Simulation summary

DD-PBE0 on HSE06 geometries predicts that the V_As-Mg_Ga associate in zincblende gallium(III) arsenide (charge +1, spin 1/2, about C3v symmetry, nucleus: As with 4 Ga at 2.44 to 2.47 Å, 6.01 Å from the atom with the most spin, mean of 3 alike) (remark: this charge is never the stable one; not fully relaxed; rough, as it's sensitive to the k-mesh) has a C_Q(⁷⁵As) of 14.8 MHz.